First-principles data

| Compound | Space group | Functional | States at the Fermi level [per eV per atom] |
|---|---|---|---|
| ZrTa3N6 | P2_1/m, #11 | r²SCAN | 0.17 |
| Y2PtZn | Amm2, #38 | r²SCAN | 0.76 |
| MoFeIr2 | I4/mmm | r²SCAN | 0.60 |
| MgNi2PdN | P4/mmm, #123 | r²SCAN | 0.55 |
| Zr6Sb2P | P-62m | r²SCAN | 0.88 |
| La3Ni4Zn2 | C2/m, #12 | r²SCAN | 0.60 |
| CaCu6As4 | I4/mmm, #139 | r²SCAN | 0.30 |
| Nb3WMn4 | Pmmm | r²SCAN | 0.38 |
| La2PtSn3 | Pmm2, #25 | r²SCAN | 0.45 |
| Sc12Ni6Cu | Im-3, #204 | r²SCAN | 1.01 |
| La5PtIn2 | Pbam, #55 | r²SCAN | 1.03 |
| Zr2Rh5Ir | Pbam | r²SCAN | 0.78 |
| ZrTiNi2 | P2_1/m, #11 | r²SCAN | 0.61 |
| Cu3Ag2Al8 | Cmmm, #65 | r²SCAN | 0.22 |
| Zr32C31 | Pm-3m | r²SCAN | 0.14 |
| Zr2NiZn3 | P63/mmc | r²SCAN | 0.76 |
| Sr8Al7 | P2_13, #198 | r²SCAN | 0.18 |
| Li2PuZr2Se6 | C2/m | r²SCAN | 0.35 |
| CuNi3Pd2Te8 | R3m, #160 | r²SCAN | 0.56 |
| Ho5CoSb2 | Pnma, #62 | r²SCAN+rVV10 | 0.55 |
| ZrTa2NbB4 | Pmm2, #25 | r²SCAN | 0.23 |
| W2RhPt | Cmmm, #65 | r²SCAN | 0.59 |
| Fe2SbSe3 | Pm, #6 | r²SCAN | 0.56 |
| Au3GaAl | Pmmn | r²SCAN | 0.24 |
| LiYPt2Ga2 | P-3m1 | r²SCAN | 0.41 |
| Sc3CuSe | C2/m, #12 | r²SCAN | 0.50 |
| W2IrPt | Pmm2, #25 | r²SCAN | 0.44 |
| Eu3InO | Pm-3m, #221 | r²SCAN+rVV10 | 1.80 |
| RhPtCu6 | P4/mmm | r²SCAN | 0.66 |
| La11Ni4Sn6 | C2/m, #12 | r²SCAN | 0.48 |
| Ga2Al5 | C2/c, #15 | r²SCAN | 0.38 |
| Ca3Cu2Sn4 | C2/m, #12 | r²SCAN | 0.35 |